First-principles data

BeZn2S3 (P3m1, #156), under biaxial strain of +3% in the (10-10) plane by PET-OMat-S+D3(BJ) (machine-learned potential) -> ΔE vs. the undeformed cell 14.75 meV atom⁻¹, average in-plane stress (tensile positive) 4.383 GPa
Ti (titanium) (P6/mmm, #191), strained +0.75% in shear between [11-20] and [0001] by PET-MAD-S 1.6 (machine-learned potential) -> ΔE vs. the undeformed cell 0.193 meV atom⁻¹, shear stress τ 0.422 GPa
rhombohedral antimony (R-3m, #166), under biaxial strain of +1% in the (0001) plane by vdW-DF-cx -> ΔE vs. the undeformed cell 1.783 meV atom⁻¹, average in-plane stress (tensile positive) 0.942 GPa
Ni3CdN (Pm-3m), +1% biaxial strain in the (001) plane by SevenNet-l3i5 (machine-learned potential) -> ΔE vs. the undeformed cell 1.435 meV atom⁻¹, average in-plane stress (tensile positive) 2.044 GPa
B2PSb (R3m, #160), +3% [0001] uniaxial strain, lateral dimensions fixed by PBE+D3 -> ΔE vs. the undeformed cell 12.15 meV atom⁻¹, stress along the uniaxial loading direction (positive for tension) 8.597 GPa
LiC (Immm, #71), under biaxial strain of +1.6% in the (001) plane by DFT (LDA) -> ΔE vs. the undeformed cell 1.692 meV atom⁻¹, average in-plane stress (tensile positive) 2.124 GPa
wurtzite zinc telluride, +0.8% [0001] uniaxial strain by DFT (PBEsol) -> ΔE vs. the undeformed cell 0.385 meV atom⁻¹, stress along the uniaxial loading direction (positive for tension) 0.709 GPa
antiperovskite Sr3NSb (Pm-3m), +1.6% biaxial strain in the (111) plane by DFT (LDA) -> ΔE vs. the undeformed cell 5.022 meV atom⁻¹, average in-plane stress (tensile positive) 1.869 GPa
rock-salt PbSe (Fm-3m), +3% uniaxial strain along [001] by GFN1-xTB (tight binding) -> ΔE vs. the undeformed cell 19.01 meV atom⁻¹, stress along the uniaxial loading direction (positive for tension) 7.381 GPa
AlBNAs (R3m, #160), under biaxial strain of +2.4% in the (10-10) plane by PBEsol+D3 -> ΔE vs. the undeformed cell 15.44 meV atom⁻¹, average in-plane stress (tensile positive) 8.210 GPa
W (tungsten), -3% biaxial strain in (001), no Poisson relaxation by GFN1-xTB (tight binding) -> ΔE vs. the undeformed cell 68.69 meV atom⁻¹, average in-plane stress (tensile positive) -23.53 GPa
SiGe (P-6m2), -3.6% biaxial strain in the (10-10) plane, other dimensions held by WC -> ΔE vs. the undeformed cell 39.05 meV atom⁻¹, average in-plane stress (tensile positive) -8.713 GPa
ordered In0.5Al0.5P (P-4m2, #115), -3.6% [100] uniaxial strain, lateral dimensions fixed by DFT (PBEsol) -> ΔE vs. the undeformed cell 13.25 meV atom⁻¹, stress along the uniaxial loading direction (positive for tension) -5.268 GPa
Be (P63/mmc), -1.2% uniaxial strain along [0001] by MACE-MPA-0 (machine-learned potential) -> ΔE vs. the undeformed cell 1.126 meV atom⁻¹, stress along the uniaxial loading direction (positive for tension) -3.941 GPa
GaBNP (P3m1, #156), +3.6% biaxial strain in (0001), no Poisson relaxation by DFT (PBE) -> ΔE vs. the undeformed cell 35.91 meV atom⁻¹, average in-plane stress (tensile positive) 12.15 GPa
vacancy-ordered double perovskite cesium hexachlorostannate, under biaxial strain of -0.5% in the (001) plane by DFT (PBEsol) -> ΔE vs. the undeformed cell 0.154 meV atom⁻¹, average in-plane stress (tensile positive) -0.095 GPa